Relaxed structures from a DFT study of the Sb vacancy at the Al core of the 30° Shockley partial in AlSb (F-43m)

They can include metastable forms and reference structures, such as a clean host or a free molecule. Learned potentials proposed many of the starting structures, and made any amorphous part.

The defect in the dipole's cell (Al288Sb287, charge -3), relaxed in r2SCAN:
575
Lattice="23.3494 -21.4254 1.0394 22.1577 21.4254 -0.9375 0 0 17.4789" pbc="T T T"
Sb 13.608 10.247 -0.396
Al 16.134 11.18 -0.284
Al 31.309 11.151 -0.334
Sb 16.137 13.875 -0.293
Sb 18.731 6.689 -0.208
Sb 26.327 6.669 -0.165
Al 21.261 7.571 -0.168
Al 28.845 7.557 -0.225
Sb 21.226 10.248 -0.193
Sb 28.801 10.232 -0.236
Al 23.756 11.13 -0.183
Sb 23.752 13.806 -0.155
Al 18.684 14.737 -0.184
Al 26.277 14.699 -0.185
Sb 23.89 3.109 -0.073
Al 18.797 4.01 -0.128
Al 26.409 3.992 -0.096
Sb 18.728 17.417 -0.123
Sb 26.31 17.372 -0.108
Al 21.276 18.295 -0.063
Al 16.465 0.443 0.034
Sb 13.979 -0.458 0.113
Sb 21.515 -0.445 0.074
Al 24.031 0.435 0.062
Al 21.644 -3.118 0.19
Al 14.085 -3.127 0.271
Al 29.257 -3.134 0.278
Sb 31.902 -7.582 0.434
Sb 11.61 -4.068 0.444
Sb 34.445 -3.93 0.427
Al 11.651 -6.717 0.455
Al 34.431 -6.622 0.534
Sb 9.139 -7.615 0.637
Al 6.671 -3.136 0.775
Al 37 -3.019 0.845
Sb 6.777 -0.457 0.966
Al 4.302 0.45 1.005
Sb 44.768 -0.445 1.133
Al 42.247 0.462 1.135
Sb 37.144 -0.344 1.194
Sb 4.617 3.118 1.318
Al 7.202 3.957 1.413
Sb 7.245 6.652 1.507
Al 37.569 4.094 1.597
Sb 37.615 6.756 1.649
Al 9.794 7.525 1.704
Sb 12.432 3.046 1.847
Sb 35.072 3.244 1.811
Al 32.618 7.577 1.78
Sb 32.579 10.251 1.817
Al 12.338 11.164 1.766
Sb 10.266 -0.587 1.938
Sb 14.909 6.675 1.874
Sb 30.118 6.655 1.943
Sb 17.416 10.268 1.915
Al 14.948 3.99 1.963
Al 30.212 3.972 2
Sb 22.535 6.676 2.028
Al 17.438 7.583 1.956
Al 25.061 7.557 2.021
Sb 25.016 10.232 2.001
Al 27.539 11.12 1.958
Al 19.951 11.15 1.983
Sb 19.955 13.831 2.003
Sb 27.521 13.791 1.988
Al 22.491 14.712 2.034
Sb 20.086 3.121 2.081
Sb 27.691 3.099 2.088
Al 22.613 3.999 2.101
Sb 22.536 17.389 2.113
Al 25.073 18.284 2.099
Sb 25.332 -0.459 2.247
Sb 32.73 -0.477 2.186
Al 20.229 0.448 2.246
Al 27.852 0.425 2.217
Al 22.902 -17.4 2.348
Sb 17.71 -0.439 2.266
Al 12.65 0.385 2.284
Sb 20.376 -18.294 2.371
Sb 22.985 -14.72 2.437
Sb 22.927 -4.011 2.384
Al 17.849 -3.111 2.393
Al 25.45 -3.132 2.399
Al 17.966 -13.793 2.498
Al 25.516 -13.834 2.457
Sb 25.542 -11.154 2.487
Sb 17.973 -11.123 2.525
Al 28.078 -10.278 2.539
Al 20.49 -10.241 2.482
Sb 20.466 -7.568 2.463
Sb 28.067 -7.598 2.51
Al 15.4 -6.677 2.531
Al 22.986 -6.685 2.454
Sb 15.344 -4.006 2.47
Sb 30.561 -4.028 2.498
Al 12.92 -10.237 2.649
Al 30.599 -6.703 2.592
Al 10.362 -3.106 2.634
Al 33.092 -3.098 2.551
Al 35.06 0.693 2.592
Sb 33.163 -11.199 2.697
Sb 12.887 -7.567 2.657
Sb 35.705 -7.566 2.746
Al 7.879 -6.739 2.846
Sb 7.889 -4.083 2.923
Al 38.246 -6.677 2.95
Sb 38.294 -3.997 3.013
Al 40.855 -3.128 3.136
Sb 3.064 -0.456 3.198
Al 8.181 0.4 3.168
Al 0.558 0.451 3.245
Al 38.614 0.42 3.35
Sb 41.108 -0.458 3.353
Sb 8.475 3.063 3.62
Sb 38.801 3.109 3.72
Al 36.365 7.639 3.843
Sb 11.069 6.601 3.927
Al 11.056 3.89 3.95
Al 33.885 4.17 4.012
Sb 33.84 6.81 4
Al 13.601 7.544 4.034
Sb 13.605 10.241 3.977
Al 31.325 11.116 4.035
Al 28.862 7.549 4.14
Sb 28.808 10.224 4.13
Al 16.142 11.144 4.098
Sb 16.158 13.827 4.111
Sb 16.261 3.108 4.184
Sb 31.447 3.094 4.204
Al 18.79 4.009 4.244
Sb 18.721 6.69 4.162
Sb 26.34 6.663 4.203
Al 21.255 7.571 4.202
Sb 21.22 10.251 4.176
Al 23.751 11.134 4.187
Sb 23.746 13.813 4.217
Al 18.697 14.712 4.202
Al 26.275 14.7 4.189
Sb 23.905 3.109 4.294
Al 26.427 3.986 4.273
Sb 18.749 17.389 4.288
Sb 26.308 17.377 4.272
Al 21.291 18.283 4.321
Sb 21.555 -0.443 4.424
Al 16.405 0.439 4.444
Al 24.075 0.437 4.429
Al 31.553 0.4 4.407
Sb 24.156 -18.297 4.524
Al 26.702 -17.407 4.545
Sb 13.884 -0.465 4.545
Sb 29.051 -0.469 4.46
Al 19.139 -17.393 4.574
Sb 26.781 -14.725 4.642
Al 21.732 -13.823 4.63
Sb 24.258 -7.582 4.646
Al 19.199 -6.678 4.644
Sb 19.141 -4.006 4.573
Sb 26.736 -4.029 4.602
Al 21.653 -3.117 4.555
Sb 19.213 -14.713 4.661
Al 29.327 -13.851 4.717
Sb 29.357 -11.162 4.738
Sb 21.75 -11.144 4.662
Al 24.275 -10.259 4.667
Al 16.713 -10.237 4.717
Sb 16.686 -7.569 4.698
Al 26.789 -6.705 4.681
Al 14.074 -3.13 4.665
Al 29.265 -3.135 4.65
Sb 14.202 -11.128 4.801
Sb 31.91 -7.574 4.8
Sb 34.472 -3.923 4.798
Al 31.898 -10.269 4.856
Al 11.621 -6.67 4.859
Al 34.444 -6.626 4.899
Sb 11.564 -3.99 4.863
Sb 9.136 -7.638 5.009
Al 6.684 -3.16 5.149
Al 37.057 -3.104 5.216
Al 35.122 0.705 5.211
Sb 6.867 -0.479 5.34
Al 4.359 0.442 5.405
Sb 44.819 -0.46 5.53
Sb 37.454 -0.475 5.583
Al 42.329 0.457 5.582
Sb 4.616 3.117 5.692
Al 7.183 3.99 5.78
Al 37.616 4.09 5.926
Sb 7.238 6.675 5.879
Sb 37.633 6.752 5.997
Sb 35.139 3.215 6.138
Al 9.79 7.531 6.075
Al 12.335 11.166 6.137
Sb 12.391 3.031 6.223
Sb 14.896 6.654 6.247
Al 32.61 7.596 6.233
Sb 32.578 10.261 6.224
Al 14.936 3.965 6.335
Sb 30.112 6.665 6.332
Al 17.43 7.568 6.334
Sb 17.41 10.254 6.305
Al 27.539 11.106 6.326
Sb 20.099 3.123 6.444
Al 30.196 3.987 6.386
Sb 22.539 6.677 6.393
Al 25.065 7.553 6.386
Sb 25.015 10.228 6.367
Al 19.947 11.139 6.362
Sb 19.952 13.819 6.396
Sb 27.514 13.777 6.361
Al 22.486 14.705 6.415
Sb 27.686 3.097 6.477
Al 22.624 4.001 6.467
Sb 22.525 17.383 6.505
Al 25.06 18.281 6.481
Sb 25.341 -0.457 6.648
Sb 17.78 -0.45 6.592
Sb 33.011 -0.395 6.55
Al 20.281 0.451 6.59
Sb 20.381 -18.289 6.747
Al 22.907 -17.396 6.723
Al 27.862 0.426 6.661
Sb 22.989 -14.716 6.808
Al 25.519 -13.827 6.827
Al 20.495 -10.241 6.849
Sb 20.471 -7.568 6.829
Al 22.991 -6.684 6.822
Sb 15.376 -4.033 6.823
Sb 22.934 -4.009 6.751
Al 17.875 -3.122 6.753
Al 25.458 -3.131 6.769
Al 12.639 0.398 6.783
Al 17.982 -13.795 6.859
Sb 17.979 -11.125 6.89
Sb 25.547 -11.146 6.856
Al 28.084 -10.267 6.913
Sb 28.081 -7.583 6.88
Al 15.421 -6.702 6.892
Sb 30.595 -3.999 6.862
Al 33.131 -3.054 6.918
Al 12.935 -10.28 6.998
Sb 12.919 -7.624 6.983
Al 30.617 -6.682 6.959
Sb 33.16 -11.195 7.069
Sb 35.698 -7.563 7.123
Al 7.875 -6.772 7.221
Al 10.371 -3.263 7.174
Al 38.248 -6.705 7.339
Sb 7.859 -4.112 7.319
Sb 38.293 -4.031 7.419
Al 40.842 -3.13 7.525
Sb 3.047 -0.458 7.571
Al 0.544 0.449 7.647
Al 7.98 0.444 7.625
Sb 41.076 -0.452 7.761
Al 38.606 0.511 7.78
Sb 10.369 -0.668 7.862
Sb 8.449 3.086 7.987
Sb 38.795 3.174 8.109
Al 36.377 7.613 8.206
Al 11.05 3.897 8.338
Sb 11.061 6.604 8.299
Sb 13.602 10.238 8.344
Al 33.94 3.98 8.404
Sb 33.891 6.668 8.381
Al 13.598 7.541 8.404
Al 31.31 11.121 8.423
Sb 16.282 3.109 8.549
Sb 18.73 6.691 8.533
Al 28.849 7.544 8.524
Sb 21.223 10.247 8.549
Sb 28.799 10.217 8.505
Al 16.133 11.155 8.483
Sb 16.137 13.844 8.52
Sb 31.447 3.109 8.592
Al 18.805 4.014 8.608
Sb 26.329 6.664 8.577
Al 21.262 7.57 8.57
Al 23.753 11.127 8.556
Sb 23.745 13.803 8.59
Al 18.679 14.721 8.583
Al 26.27 14.689 8.561
Sb 26.29 17.363 8.647
Sb 23.902 3.108 8.668
Al 26.422 3.989 8.655
Sb 18.712 17.4 8.69
Al 21.262 18.285 8.709
Sb 21.549 -0.445 8.8
Sb 29.238 -0.448 8.839
Al 16.567 0.447 8.78
Al 24.064 0.435 8.811
Al 31.796 0.461 8.794
Sb 24.155 -18.298 8.901
Al 26.701 -17.407 8.923
Sb 19.149 -4.011 8.943
Al 21.661 -3.118 8.924
Sb 14.106 -0.493 8.856
Al 19.152 -17.382 8.957
Sb 19.218 -14.703 9.034
Sb 26.777 -14.725 9.012
Al 21.737 -13.815 9.001
Sb 21.755 -11.136 9.032
Al 24.28 -10.25 9.037
Sb 24.267 -7.572 9.014
Al 19.202 -6.684 9.013
Al 26.799 -6.691 9.049
Sb 26.753 -4.012 8.969
Al 14.131 -3.174 9.023
Al 29.288 -3.124 9.018
Al 29.324 -13.855 9.101
Sb 29.354 -11.166 9.114
Al 16.714 -10.252 9.086
Sb 16.691 -7.583 9.07
Sb 14.202 -11.151 9.167
Al 31.893 -10.27 9.23
Sb 31.902 -7.574 9.172
Al 11.683 -6.859 9.219
Sb 11.696 -4.234 9.231
Sb 34.449 -3.914 9.182
Al 34.43 -6.617 9.275
Sb 9.137 -7.646 9.388
Al 6.647 -3.15 9.53
Al 37.033 -3.11 9.608
Sb 6.705 -0.466 9.769
Al 4.242 0.458 9.806
Sb 37.313 -0.454 9.864
Sb 44.753 -0.455 9.928
Al 42.237 0.449 10.02
Sb 4.6 3.122 10.074
Al 7.184 3.962 10.184
Al 37.613 4.119 10.349
Sb 7.236 6.653 10.26
Sb 37.631 6.775 10.381
Al 9.786 7.524 10.453
Al 12.331 11.16 10.503
Sb 12.44 3.056 10.579
Sb 35.162 3.169 10.631
Sb 14.91 6.674 10.614
Al 32.626 7.56 10.577
Sb 32.586 10.231 10.58
Al 14.968 3.991 10.7
Sb 30.118 6.657 10.702
Al 17.441 7.578 10.704
Sb 25.016 10.232 10.739
Sb 17.415 10.26 10.677
Al 19.95 11.143 10.732
Al 27.539 11.114 10.698
Sb 27.523 13.784 10.728
Sb 20.097 3.122 10.814
Sb 27.696 3.095 10.846
Al 22.619 4.004 10.836
Al 30.21 3.98 10.8
Sb 22.537 6.679 10.764
Al 25.061 7.558 10.759
Sb 19.95 13.821 10.765
Al 22.484 14.701 10.784
Sb 10.431 -0.687 10.853
Sb 22.52 17.375 10.873
Al 25.049 18.276 10.854
Sb 17.796 -0.452 10.992
Sb 25.377 -0.451 11
Al 12.834 0.423 11.001
Al 27.915 0.424 11.002
Al 20.287 0.452 10.974
Sb 20.381 -18.298 11.126
Al 22.906 -17.399 11.099
Sb 22.941 -4.004 11.121
Al 17.89 -3.125 11.126
Al 25.466 -3.126 11.137
Sb 33.017 -0.412 11.11
Sb 22.983 -14.717 11.181
Al 17.986 -13.789 11.237
Al 25.514 -13.83 11.199
Sb 25.542 -11.148 11.227
Al 20.497 -10.236 11.22
Sb 20.474 -7.563 11.202
Al 22.995 -6.679 11.192
Sb 15.396 -4.042 11.207
Sb 30.573 -4.005 11.236
Sb 17.981 -11.12 11.265
Al 28.078 -10.27 11.287
Sb 28.072 -7.587 11.252
Al 15.431 -6.712 11.265
Al 30.606 -6.688 11.333
Al 33.112 -3.094 11.34
Sb 33.155 -11.202 11.439
Al 12.947 -10.317 11.384
Sb 12.945 -7.671 11.395
Al 10.42 -3.312 11.387
Sb 35.687 -7.573 11.488
Al 35.496 0.63 11.486
Al 7.881 -6.75 11.591
Al 38.204 -6.628 11.733
Sb 7.883 -4.088 11.671
Sb 38.172 -3.938 11.886
Al 40.752 -3.114 11.915
Al 8.155 0.366 11.936
Sb 2.985 -0.466 11.962
Al 0.502 0.452 12.027
Sb 40.876 -0.429 12.197
Al 38.346 0.565 12.19
Sb 8.509 3.028 12.354
Sb 38.826 3.203 12.498
Al 36.369 7.63 12.592
Al 11.087 3.883 12.714
Sb 11.073 6.595 12.664
Sb 13.602 10.245 12.715
Al 33.965 4.054 12.847
Sb 33.873 6.721 12.765
Al 13.604 7.548 12.774
Al 31.32 11.123 12.777
Al 16.131 11.166 12.847
Sb 16.28 3.114 12.921
Sb 18.731 6.689 12.903
Sb 26.333 6.666 12.942
Al 21.26 7.571 12.941
Al 28.851 7.555 12.887
Sb 21.226 10.247 12.918
Sb 28.804 10.227 12.871
Al 23.754 11.13 12.927
Sb 16.136 13.856 12.867
Al 18.677 14.732 12.946
Al 26.276 14.696 12.927
Sb 23.896 3.11 13.032
Sb 31.477 3.088 12.978
Al 18.803 4.012 12.979
Al 26.414 3.991 13.016
Sb 23.752 13.804 12.957
Sb 18.709 17.411 13.036
Sb 26.311 17.368 13.004
Al 16.506 0.445 13.145
Al 21.257 18.285 13.067
Sb 14.028 -0.472 13.23
Sb 29.174 -0.452 13.229
Sb 21.555 -0.444 13.171
Al 24.068 0.437 13.159
Sb 24.144 -18.298 13.28
Al 19.177 -17.369 13.332
Al 26.691 -17.405 13.304
Sb 19.152 -4.008 13.322
Sb 26.744 -4.016 13.344
Al 21.663 -3.118 13.296
Al 31.726 0.406 13.297
Sb 19.22 -14.693 13.412
Sb 26.769 -14.727 13.386
Al 21.736 -13.808 13.375
Sb 21.752 -11.131 13.405
Al 24.277 -10.249 13.409
Sb 24.262 -7.572 13.388
Al 19.205 -6.68 13.388
Al 26.793 -6.694 13.423
Al 14.113 -3.149 13.376
Al 29.276 -3.126 13.4
Al 29.319 -13.87 13.477
Sb 29.343 -11.183 13.485
Al 16.716 -10.243 13.462
Sb 16.694 -7.575 13.451
Sb 31.875 -7.605 13.543
Sb 14.208 -11.144 13.561
Al 31.878 -10.291 13.6
Al 11.669 -6.779 13.57
Al 34.401 -6.672 13.642
Sb 11.653 -4.133 13.578
Sb 34.382 -4.006 13.559
Sb 9.145 -7.638 13.749
Al 6.67 -3.131 13.892
Al 36.748 -2.691 13.946
Sb 6.776 -0.457 14.093
Al 4.298 0.447 14.127
Al 36.441 0.015 14.219
Sb 44.725 -0.456 14.289
Al 42.215 0.452 14.367
Sb 4.62 3.114 14.432
Al 7.215 3.925 14.545
Sb 7.25 6.628 14.62
Al 37.557 4.132 14.701
Sb 35.249 2.858 14.835
Sb 37.62 6.784 14.757
Al 9.794 7.52 14.817
Sb 10.285 -0.621 14.918
Al 12.336 11.17 14.877
Sb 12.44 3.037 14.959
Sb 14.91 6.672 14.983
Al 32.611 7.598 14.952
Sb 17.418 10.26 15.036
Sb 32.578 10.263 14.954
Al 14.955 3.987 15.073
Al 30.186 3.992 15.128
Sb 22.538 6.678 15.133
Sb 30.109 6.671 15.067
Al 17.439 7.577 15.071
Al 25.062 7.559 15.125
Sb 25.019 10.233 15.107
Al 19.952 11.144 15.097
Al 27.541 11.12 15.066
Sb 19.957 13.822 15.12
Sb 27.528 13.791 15.095
Al 22.49 14.704 15.147
Sb 20.094 3.122 15.186
Sb 27.674 3.099 15.207
Al 22.617 4.002 15.205
Sb 22.534 17.379 15.225
Al 25.065 18.279 15.207
Al 20.267 0.45 15.338
Sb 25.31 -0.46 15.371
Sb 17.766 -0.444 15.354
Sb 33.291 -0.403 15.358
Al 12.664 0.37 15.374
Al 27.823 0.422 15.356
Sb 20.374 -18.294 15.508
Al 22.895 -17.393 15.474
Sb 22.927 -4.01 15.498
Al 17.87 -3.117 15.495
Al 25.45 -3.131 15.509
Sb 22.98 -14.714 15.553
Al 17.975 -13.787 15.61
Al 25.51 -13.828 15.572
Sb 17.975 -11.117 15.642
Sb 25.539 -11.149 15.598
Al 20.491 -10.236 15.595
Sb 20.466 -7.564 15.579
Sb 28.068 -7.593 15.623
Al 15.418 -6.689 15.635
Al 22.986 -6.683 15.566
Sb 15.371 -4.018 15.573
Sb 30.561 -4.021 15.616
Al 28.075 -10.274 15.655
Al 30.602 -6.697 15.705
Al 10.384 -3.128 15.736
Al 33.074 -3.043 15.667
Sb 33.161 -11.203 15.806
Al 12.936 -10.277 15.757
Sb 12.922 -7.622 15.755
Sb 35.692 -7.561 15.859
Al 7.884 -6.731 15.952
Al 38.201 -6.569 16.042
Sb 7.896 -4.074 16.035
Sb 38.181 -3.858 16.057
Al 40.758 -3.066 16.242
Sb 3.029 -0.462 16.293
Al 8.249 0.335 16.324
Al 38.192 0.603 16.285
Al 0.543 0.452 16.353
Sb 40.785 -0.377 16.466
Sb 8.509 3.019 16.74
Sb 38.769 3.193 16.857
Al 33.966 3.922 16.99
Sb 11.076 6.6 17.034
Al 36.353 7.624 16.963
Al 11.076 3.888 17.074
Sb 33.881 6.632 17.069
Al 13.605 7.55 17.142
Sb 16.273 3.115 17.292
Sb 31.455 3.067 17.282
Al 31.683 0.38 17.355
Sb 29.135 -0.467 17.523
Sb 24.161 -18.297 17.635
Al 19.123 -17.374 17.698
Al 26.706 -17.404 17.658
Sb 26.78 -14.724 17.75
Al 21.727 -13.815 17.745
Sb 19.129 -4.004 17.695
Sb 26.73 -4.026 17.715
Sb 19.209 -14.698 17.78
Al 29.332 -13.865 17.829
Sb 29.356 -11.175 17.847
Sb 21.75 -11.138 17.775
Al 24.274 -10.256 17.78
Al 16.7 -10.24 17.834
Sb 16.673 -7.568 17.823
Sb 24.257 -7.58 17.757
Al 19.188 -6.677 17.761
Al 26.786 -6.702 17.791
Sb 14.186 -11.133 17.937
Al 31.894 -10.275 17.966
